Simulation summary

| Formula | Space group | Case | Method | Remark | ⁹¹Zr Fermi contact term A_iso [MHz] |
|---|---|---|---|---|---|
| monoclinic ZrO2 | P21/c | O monovacancy next to Sr replacing Zr, charge +1, spin 1/2, on the O site with 3 Zr at a mean 2.09 Å, about C1 symmetry, nucleus: Zr with 7 O at 2.03 to 2.26 Å, 2.17 Å from the atom with the most spin | r2SCAN on HSE06 geometries | this charge is never the stable one; the isotropic part is numerically unsure by about 3 MHz; the isotropic part lacks core polarization; in a test radical the isotropic part was over 25% off the all-electron value | -0.45 |